DFT results

| Crystal | Space group | Functional | Result |
|---|---|---|---|
| Sc<sub>4</sub>Te<sub>5</sub>S | C2/m | r²SCAN+rVV10 | absorptive part of the interband relative permittivity at 3 eV 7.7; absorptive part of the interband relative permittivity at 5 eV 6.5 |
| Y4Ni3Ge | Pmm2 | r²SCAN | absorptive part of the interband relative permittivity at 0.5 eV 54; absorptive part of the interband relative permittivity at 0.75 eV 42; absorptive part of the interband relative permittivity at 1 eV 34; absorptive part of the interband relative permittivity at 1.25 eV 28; absorptive part of the interband relative permittivity at 1.5 eV 28; absorptive part of the interband relative permittivity at 2 eV 18 |